Computed values

HSE06 run on wurtzite AlN in No. 186, Al vacancy defect, net spin 3 μB at charge 0 and 2 μB at charge -1 finished: mass-weighted displacement ΔQ between charge states 0 and -1 = 1.11 amu^½ Å, peak atomic displacement for the 0/-1 charge-state pair = 0.08 Å
PBEsol ΔSCF on r2SCAN+rVV10 geometries run on dried amorphous SiO2, with strained, exposed Si and 1.4 free OH per nm², C atom (bonded to 2 H and 2 C; C-C 1.52 to 1.53 Å) of intact adsorbed BuOH, coverage 0.69 per nm² (remark: not checked against measurements; one small patch, and a learned potential made the glass; the surface is metastable, as it has a lower form) finished: core-level C 1s binding-energy shift (relative to C bonded to 2 H and 2 C in gaseous BuOH, 1.52 and 1.52 Å from its heavy neighbours) = 0.29 eV
PBE0-D3(BJ)//ωB97X-D3(BJ) run on gas-phase electron-impact dissociative ionization SnCl2(OH) + e⁻ → OH⁺ + SnCl2 + 2e⁻ (remark: not checked against measurements) finished: minimum energy thermochemically required for the reaction at 0 K = 14.78 eV
PBEsol (partly with r2SCAN force constants) + T-matrix and Boltzmann transport run on zinc-blende AlAs in F-43m, P on As's site, neutral, 1e20 defects/cm³ (remark: the same calculation in r2SCAN missed its lab check) finished: mean rate of pure mass-difference scattering of phonons by defects at 0.5 THz = 0.0067 ns⁻¹, mean rate of pure mass-difference scattering of phonons by defects at 1 THz = 0.11 ns⁻¹, mean rate of pure mass-difference scattering of phonons by defects at 1.5 THz = 0.65 ns⁻¹, mean rate of pure mass-difference scattering of phonons by defects at 2 THz = 2.9 ns⁻¹, mean rate of pure mass-difference scattering of phonons by defects at 3 THz = 26 ns⁻¹, mean rate of pure mass-difference scattering of phonons by defects at 4 THz = 63 ns⁻¹
HISS + transition-state theory with r2SCAN prefactors run on an O vacancy in amorphous In-Ga oxide (In:Ga = 1:1), mean over sites (remark: a learned potential made the glass; not checked against measurements) finished: lg(k/s⁻¹) of lowest-barrier vacancy hopping at 100 °C in charge state +2 = 1.9, lg(k/s⁻¹) of lowest-barrier vacancy hopping at 250 °C in charge state +2 = 5.2, lg(k/s⁻¹) of lowest-barrier vacancy hopping at 400 °C in charge state +2 = 7.0
harmonic transition-state theory on optB88-vdW//rev-vdW-DF2 run on the reaction Ru(CH3)F4* + H* → RuF4* + CH4* on Al-terminated RuAl(100) (remark: the same calculation in rev-vdW-DF2 missed its lab check on barriers; the saddle is only one stage's, and another may be higher; a much lower path may exist; DFT didn't follow the whole path) finished: common logarithm of the rate constant of the forward reaction in s⁻¹ per site, at 200 °C and unit coverages = -3.8, common logarithm of the rate constant of the forward reaction in s⁻¹ per site, at 300 °C and unit coverages = -0.9, common logarithm of the rate constant of the forward reaction in s⁻¹ per site, at 400 °C and unit coverages = 1.1, log10 of the reverse rate coefficient in s⁻¹ per surface site at 300 °C, for unit coverages of the reacting species = -4.9
LAK on r2SCAN geometries run on amorphous InGaZnO4 of low density (5.24 g/cm³), O atom (bonded to 1 In, 1 Ga and 1 Zn; 2.98 Å from the defect) at interstitial H (charge +1; as a hydroxyl; nearest metals Ga at 2.4 Å, In at 2.6 Å, Zn at 3.2 Å, Zn at 3.4 Å and Ga at 3.8 Å) (remark: such values missed their lab check; a learned potential made the glass; the structure isn't a minimum in HSE06) finished: ¹⁷O quadrupolar coupling constant C_Q = 5.54 MHz
r2SCAN+rVV10 run on hydrogenated amorphous SiC with 42 atomic percent hydrogen (simulated as Si40C44H60), reaction Si-C + H2 → Si-H + H-C of one molecule with one Si-C bond, at one 1.97 Å bond picked for a low transition state, with the attacked Si bonded to 3 C and 1 Si, and the leaving C to 2 H and 2 Si at angles of 103°, 110° and 130° to the bond, before the molecule comes (remark: the glass is a bond-switching model) finished: q_Bader(attacked Si) = 2.20 e, net Bader charge on the departing C = -1.34 e
PBE0-D3(BJ)//ωB97X-D3(BJ) run on gaseous MoO(acac)⁻, singlet, anion of: (acetylacetonato)oxomolybdenum (remark: the triplet is spin-contaminated, so the true gap may differ much) finished: S–T gap E_triplet − E_singlet (without ZPVE) = -0.01 eV
HSE06 on r2SCAN geometries run on non-crystalline Ga-Zn oxide of metal composition Ga:Zn = 1:1, O atom (bonded to 2 Ga and 1 Zn; 3.05 Å from the defect) at an O vacancy (charge +2; the missing O was bonded to 1 Ga and 3 Zn; nearest metals Ga at 2.1 Å, Zn at 2.2 Å, Zn at 2.2 Å, Zn at 2.2 Å and Ga at 3.0 Å) (remark: such values missed their lab check; a learned potential made the glass; includes a lasting rearrangement of the glass) finished: ¹⁷O quadrupolar coupling constant C_Q = 5.69 MHz
r2SCAN+rVV10 run on polar Pca2₁ phase of Hf0.5Zr0.5O2 with 6.25 cat.% Y and compensating vacancies on 1.56% of O sites, (111) film at +1% biaxial strain, one quasi-random Hf15Zr15Y2O63 cell, lowest unconstrained path found for polarization reversal in 32 formula units (remark: not checked against measurements) finished: activation barrier for ferroelectric switching = 33.5 meV per formula unit
r2SCAN molecular dynamics run on chlorine-terminated silicon (100) in the 2×1 reconstruction (one Cl at each end of every dimer), one impact of a neutral 50 eV Ar atom, incident along the normal, on a line that passes 0.51 Å from Cl 1.9 Å above the top and 0.27 Å from Si at the top, slab at 0 K (remark: not checked against measurements; one trajectory, not a mean) finished: Ar kinetic energy after reflection = 2.02 eV, ratio of outgoing to incoming kinetic energy for scattered argon = 4.0 %, exit angle of the scattered Ar from the surface normal = 32 degrees, deflection angle of the reflected Ar from its incoming direction = 148 degrees
PBEsol ΔSCF on r2SCAN geometries run on HfZrO4 in No. 7, Sr-on-Hf substitution, polar orthorhombic phase, Hf and Zr in alternate (001) planes, charge -2, atom: Hf with 7 O at 1.96 to 2.28 Å, 3.8 Å from the defect (remark: such values missed their lab check, which had only other elements; the frozen core may make Hf's shifts 10 to 20% too large) finished: Hf 4f XPS chemical shift relative to the defect-free host = -0.42 eV
r2SCAN on r2SCAN+rVV10 geometries run on isolated slab with 8 metal-atom layers built from bulk ferroelectric Pca21 HfO2 in the (011) orientation, polar axis c, with 3 H2O taken up on each face per 37 Å² cell (remark: not checked against measurements; includes the effect of the field from its faces' net charge) finished: surface excess energy per unit area relative to the parent crystal and gaseous H2O at 0 K, averaged over both sides = 0.008 J m⁻², energy above the monoclinic bulk (space group P21/c), with H2O referenced to the free molecule at 0 K = 64.0 meV per cation
r2SCAN-D4//ωB97X-D3(BJ) run on gas-phase dissociative electron attachment e⁻ + CF2=CFCH=CH2 → C2F3 + C2H3⁻, parent molecule: 1,1,2-trifluoro-1,3-butadiene (remark: not checked against measurements) finished: minimum energy thermochemically required for the reaction at 0 K = 4.60 eV
PBE0-D3(BJ)//ωB97X-D3(BJ) run on gaseous Al(NH2)2, name: diamidoaluminium (remark: not checked against measurements) finished: IP_vert = 7.82 eV, adiabatic ionization potential = 6.71 eV, vertical EA = 0.65 eV, EA (adiabatic) = 0.94 eV, VDE of the anion = 1.23 eV
scalar-relativistic PBE0 run on Li–Cl pair (neutral atoms, isolated), lowest electronic state found, classical scattering by the repulsive part of the potential, by centre-of-mass energy (remark: not checked against measurements) finished: transport cross-section σtr at E = 100 eV = 1.49 Å², transport cross-section σtr at E = 300 eV = 0.693 Å², transport cross-section σtr at E = 1000 eV = 0.260 Å², transport cross-section σtr at E = 3000 eV = 0.0815 Å²
transition-state theory on RPBE//r2SCAN+rVV10 run on bare wurtzite ZnO(10-10), reaction HfCl3* → HfCl2* + Cl* (further dissociation; following HfCl4 → HfCl3* + Cl*; the grafted Hf is bonded to three O of the surface), 1.34 nm² cell (remark: not checked against measurements) finished: log10 of the rate constant in s⁻¹ at 100 °C = 10.5, log10 of the rate constant in s⁻¹ at 200 °C = 10.9, log10 of the rate constant in s⁻¹ at 300 °C = 11.2, log10 of the rate constant in s⁻¹ at 400 °C = 11.4
PBE0-D3(BJ)//ωB97X-D3(BJ) run on gas-phase ion-pair formation e⁻ + Ir(EtCp)(CO) → Ir(EtCp)⁻ + CO⁺ + e⁻ (remark: not checked against measurements; a ground state's spin is unsure) finished: minimum energy thermochemically required for the reaction at 0 K = 16.05 eV
HSE06 run on wurtzite GaN in No. 186, Ga vacancy defect, charge -2, spin 1/2, about Cs symmetry, nucleus: Ga with 4 N at 1.92 to 1.96 Å, 1.92 Å from the atom with the most spin, mean of 2 alike (remark: the isotropic part lacks core polarization) finished: Fermi contact term for ⁶⁹Ga = -102 MHz, Ga-69 dipolar hyperfine constant A_dip (A∥ = A_iso + 2A_dip) = 1.12 MHz
ωB97M-V with measured sublimation enthalpies and rev-vdW-DF2's formation energy of the solid run on the reaction WO2Cl2(g) + 12 SiHCl3(g) → WSi2(s) + 8 SiCl4(g) + 2 SiCl3OH(g) + 5 H2(g) (remark: this method missed its lab check) finished: enthalpy of reaction at 298 K = -4.68 eV
RPBE run on Bi at the fcc Cu Σ17(410)[001] symmetric tilt grain boundary, one solute atom per 0.79 nm² (remark: only its sign in r2SCAN was checked against measurements) finished: change in ideal work of separation per segregant atom, Rice-Wang thermodynamic model, segregant remaining at its as-fractured site (negative if embrittling) = -0.74 eV
HSE06 run on argutite (GeO2), Ta-on-Ge substitution (remark: this method missed its lab check on levels) finished: 300 K emission peak width (FWHM) for capture of a VBM hole by the 0 charge state = 0.66 eV
transition-state theory on r2SCAN+rVV10 run on stepped Si(001)-(2×1) with rebonded SB steps, H-terminated except at the reaction site, reaction Si2H6(g) → SiH3* + SiH3* (dissociative adsorption) at two neighbouring rebonded atoms at a step's foot (bare Ge and bare Ge), 4.73 nm² cell (remark: this method missed its lab check on barriers) finished: base-10 logarithm of the rate constant (s⁻¹) at 800 °C, with the adsorbed state as the initial state = 10.5, base-10 logarithm of the rate constant (s⁻¹) at 1000 °C, with the adsorbed state as the initial state = 10.7